Q: What does DFT (PBEsol) give for Nb2O5 (I4/mmm)?
A: The calculated band gap is 1.0 eV.
As measured, Nb2O5 (phase not stated) has a band gap of 3.4 eV (approximate).